First-principles data

Formula  Symmetry  Case  Method  Substitution energy E_sub [eV]
copper zinc silicon selenide (Cu2ZnSiSe4)  Pmn21, no. 31  substitutional Sb on the Cu site (Sb_Cu), 1 in every 8 substituted  r²SCAN  2.74
Pt2SnTiS8  P2/m, no. 10  substitutional Nb on the Pt site (Nb_Pt) (site 1 of 2), 1 in every 4 substituted  rev-vdW-DF2  -1.18
Cu2BaSb2Se6  P-1, no. 2  substitutional Bi on the Se site (Bi_Se) (next to 1 Cu and 2 Sb), 1 in every 18 substituted  r²SCAN  1.30
cubic antiperovskite Ca3GeO  Pm-3m  P substituting for O, 1 in 8  GGA-PBEsol  6.11